Calculated properties

Formula; Case; Method; Remark; Result
polar orthorhombic (Pca21) ZrO2 with Ti on 6.25% of the cation sites; (111) film at 0% biaxial strain, one quasi-random Zr30Ti2O64 cell, uniform polarization reversal with oxygen crossing the cation planes, through Pbcm; DFT (PBEsol); "the same calculation in r2SCAN+rVV10 missed its lab check; real films switch at far lower fields"; "intrinsic E_c from the steepest slope of the path (forward) 13.4 MV/cm; intrinsic E_c from the steepest slope of the path (backward) 13.8 MV/cm"
α-cristobalite SiO2(101) with surface densities of 2.4 × 10^14 cm⁻² OSiMe3 and 2.4 × 10^14 cm⁻² OH; etch step (*O)Si(CH3)3 + HCl(g) → (*O)SiCl(CH3)2 + CH4(g) (HCl replacing CH3), 1.63 nm² cell; ωB97M-V//r2SCAN+rVV10 with a CCSD(T) cluster correction; not checked against measurements; "adsorption energy of the reactant in the initial state, negative when bound -0.46 eV; reaction energy from the separated reactants to the separated products -1.25 eV; ΔE from separated reactants to adsorbed products, prior to desorption -1.44 eV; product desorption energy 0.19 eV"